Crystal & Symmetry & Case & Method & Remark & Smallest-magnitude principal value of the ²⁵Mg hyperfine tensor [MHz] & Magnesium-25 hyperfine interaction along the principal axis of second-strongest coupling [MHz] & Magnesium-25 hyperfine interaction along the principal axis of strongest coupling [MHz] \\
\hline
α-aluminum oxide & #167 & Ge replacing Al paired with Mg replacing Al, charge +1, spin 1/2, about C1 symmetry, nucleus: Mg with 6 O at 1.93 to 2.11 Å, part of the defect, 2.01 Å from the atom with the most spin & HSE06 & HSE06, which gave the structure, may spread the hole too far; the isotropic part lacks core polarization & 0.99 & 2.53 & 2.54 \\
h-boron nitride & - & Mg replacing B paired with interstitial H, at the measured lattice, charge -1, spin 1/2, about Cs symmetry, nucleus: Mg with 4 N at 1.95 to 2.25 Å and 1 H at 2.07 Å, part of the defect, 2.36 Å from the atom with the most spin & HSE06 & this charge is never the stable one; the isotropic part lacks core polarization & -52.3 & -52.3 & -64.9 \\
β-gallium(III) oxide & - & Mg replacing Ga paired with Mg replacing Ga, charge 0, spin 1, on the Ga site with 4 O at a mean 1.84 Å and the Ga site with 6 O at a mean 2.00 Å, about C1 symmetry, nucleus: Mg with 4 O at 1.87 to 1.99 Å, part of the defect, 1.97 Å from the atom with the most spin & HSE06 & the isotropic part lacks core polarization & 2.76 & 2.98 & 3.22 \\